Simulation summary

Compound, Symmetry, Case, Theory, Electron work function [eV]
Cu₂Au₃Zr₃, P6̄2m, "(101̄0) surface plane, film 11.9 angstroms in thickness", SOGGA, 4.44
Ti5PtZn2, I4/mmm, "(100) surface, 9.5 Å film", HSE, 4.12